Calculated properties

GaEt3 adsorbed on Ru(0001), with a full layer of H in fcc hollows (coverage 0.99 per nm², intact) was studied in r2SCAN+rVV10 (remark: not checked against measurements), where its adsorption energy (negative if bound) equals -0.85 eV.
Within rev-vdW-DF2//r2SCAN+rVV10, HBr adsorption on Ge(100)-2×1 with a single H on each atom of every dimer (coverage 0.78 per nm², intact) (remark: not checked against measurements) is found to have an adsorption energy (negative if bound) of -0.19 eV.
HCl adsorbed on Si-CH$_3$-terminated a-SiO$_2$ (4.1 Si-CH$_3$ nm⁻²) (coverage 0.69 per nm², intact) was studied in RPBE-D3//r2SCAN+rVV10 (remark: not checked against measurements; one small patch, and a learned potential made the glass), where its adsorption energy (negative if bound) equals -0.37 eV.
Within RPBE, NH3 adsorbed on bare RuAl(110) (coverage 1.00 per nm², intact) (remark: the same calculation in r2SCAN+rVV10 missed its lab check) is found to have an adsorption energy (negative if bound) of -0.65 eV.
adsorbed CH$_3$CH(CH$_3$)NCHCH$_3$ on Al-terminated θ-CuAl$_2$(001) was studied in RPBE//rev-vdW-DF2 (remark: the same calculation in rev-vdW-DF2 missed its lab check), where its adsorption energy (negative if bound) equals -0.86 eV and its formation energy (against CH4(g), NH3(g) and H2(g)) equals 4.38 eV.
HNEtMe adsorbed on fluorinated α-Al2O3(0001), with 15.3 bridging F per nm² (coverage 0.73 per nm², intact) was studied in ωB97M-V//r2SCAN+rVV10 (remark: not checked against measurements), where its adsorption energy (negative if bound) equals -0.42 eV.
CH$_4$ on the Mo/Si-terminated (110) surface of tetragonal MoSi$_2$ was studied in optB88-vdW//rev-vdW-DF2 (remark: the same calculation in rev-vdW-DF2 missed its lab check), where its adsorption energy (negative if bound) equals -0.25 eV.
SiClI3 adsorbed on Si-terminated ZrSi2(021) (axes c < a < b) was studied in r2SCAN+rVV10//rev-vdW-DF2 (remark: the same calculation in rev-vdW-DF2 missed its lab check; some starts fell apart, so it may be short-lived), where its adsorption energy (negative if bound) equals -0.67 eV and its formation energy (against HCl(g), SiH4(g), HI(g) and H2(g)) equals -3.53 eV.
Within optB88-vdW//rev-vdW-DF2, H2 adsorbed on Si-terminated MnP-type RhSi(011) (axes b < a < c) (remark: the same calculation in rev-vdW-DF2 missed its lab check) is found to have an adsorption energy (negative if bound) of -0.07 eV.
SnCl4 adsorbed on hydroxylated monoclinic ZrO2(-111), with 4.5 bridging OH per nm² (coverage 0.75 per nm², intact) was studied in RPBE-D3//r2SCAN+rVV10 (remark: not checked against measurements; a bond of the surface opens), where its adsorption energy (negative if bound) equals -2.01 eV.
Within r2SCAN+rVV10//rev-vdW-DF2, cyclo[CH(SiCl3)CHCHCHCH] adsorbed on Sc/Si-terminated ScSi(010) (axes c < a < b) (remark: the same calculation in rev-vdW-DF2 missed its lab check; some starts fell apart, so it may be short-lived) is found to have an adsorption energy (negative if bound) of -1.86 eV and a formation energy (against HCl(g), SiH4(g), CH4(g) and H2(g)) of 2.22 eV.
CH$_3$CH(CH$_3$)OH adsorbed at the Al-terminated γ-TiAl(110) surface was studied in rev-vdW-DF2 (remark: this method missed its lab check), where its adsorption energy (negative if bound) equals -0.85 eV and its formation energy (against CH4(g), H2O(g) and H2(g)) equals 1.28 eV.